First-principles data

rhombohedral Cl6Li2Tc (R-3)
functional: r2SCAN+rVV10
highest magnetic moment on any atom: 2.07 Bohr magnetons
net magnetization: 0.00 T
energy change from FM to the most stable non-FM ordering: -6 meV per magnetic atom

orthorhombic BaMn2NiO6 (Cmcm)
functional: GGA-PBE
ΔH_f: -1.83 eV atom⁻¹

orthorhombic CsO2Sc (Cmce)
functional: GGA-PBE
ΔH_f: -2.65 eV atom⁻¹

uraninite (O2U)
functional: r²SCAN
net magnetization: 0.00 μ_B/atom

tetragonal Au6MgSb (P4/mmm)
functional: r2SCAN+rVV10
density: 15.19 g/cm3
formation energy with respect to competing phases: 78 meV/atom
cohesion energy: 3.57 eV atom⁻¹
electronic DOS g(E_F): 0.33 per eV per atom

trigonal CdO2Zn (P3m1)
functional: HSE06
calculated minimum direct band gap: 1.51 eV
density: 6.20 g/cm3
formation energy with respect to competing phases: 62 meV/atom

cubic Ba2CoF6 (Fm-3m)
functional: r²SCAN
atomic volume: 14.9 Å³ per atom

tetragonal BaMnO6Tc2 (P42mc)
functional: r2SCAN+U
atomic volume: 12.1 Å³ per atom

orthorhombic GaNi2Sc (Pnma)
functional: GGA-PBE
calculated band gap: 0.00 eV

CoSnF4 (C2/c)
functional: r2SCAN+U
ΔH_f: -2.37 eV atom⁻¹

KFe2As2 (I4/mmm)
functional: r²SCAN
calculated minimum direct band gap: 0.28 eV

monoclinic MgSeTeZn (Cc)
functional: HSEsol
calculated minimum direct band gap: 2.69 eV
density: 4.54 g/cm3
formation energy with respect to competing phases: 65 meV/atom